Within PBEsol, tetragonal hafnium zirconium tin arsenide (HfZrSn2As2) in P4mm, #99 is found to have a compression modulus of 106 GPa. Within PET-OMAD-S (machine-learned potential), rhombohedral barium palladium antimonide (BaPd2Sb) in R-3m, #166 is found to have a compression modulus of 61 GPa. Within HSE06, ZrNiSi in P63mc is found to have a compression modulus of 167 GPa. orthorhombic In2GaBSbP3 in Pmm2, #25 was studied in PBEsol, where its compression modulus equals 75 GPa. Within SevenNet-l3i5 (machine-learned potential), LiAgCdSiSe3Te in P1 is found to have a compression modulus of 34 GPa. monoclinic RbVOCl4 in C2, #5 was studied in SOGGA, where its compression modulus equals 9 GPa. Within r2SCAN, monoclinic Ta8ZrNb3 intermetallic in C2/m, #12 is found to have a compression modulus of 180 GPa. perovskite YRuO3 was studied in r2SCAN, where its compression modulus equals 203 GPa. tetragonal Rh3CuAl4 intermetallic in P4/mmm, #123 was studied in PBEsol, where its compression modulus equals 188 GPa. cubic vanadium cobalt telluride (VCo3Te4) in P-43m, #215 was studied in PBEsol, where its compression modulus equals 56 GPa. hexagonal cesium silver sulfide (CsAgS) in P63/mmc, #194 was studied in PET-OMAD-S (machine-learned potential), where its compression modulus equals 35 GPa. Within PBEsol, MoCu in P4/mmm is found to have a compression modulus of 222 GPa. cubic scandium rhodium carbide (ScRh3C) in Pm-3m, #221 was studied in PBEsol, where its compression modulus equals 240 GPa. Within PET-MAD-S 1.6 (machine-learned potential), rhombohedral niobium tungsten boride (NbW2B6) in R-3m, #166 is found to have a compression modulus of 225 GPa. orthorhombic Y2PdAg intermetallic in Amm2, #38 was studied in PET-OMat-S (machine-learned potential), where its compression modulus equals 73 GPa. tetragonal zirconium zinc antimonide (ZrZn2Sb) in I-4m2, #119 was studied in PBEsol, where its compression modulus equals 104 GPa.